Calculated properties

* (110)-oriented SrTiO₃/LaAlO₃ perovskite superlattice, 1 and 1 cation planes in turn, stress-free, space group Pmma: r²SCAN+rVV10 (remark: not checked against measurements) normalised weight w_O at the valence band edge 0.96, fraction of Ti character at the bottom of the conduction band 0.85, fraction of O character at the bottom of the conduction band 0.10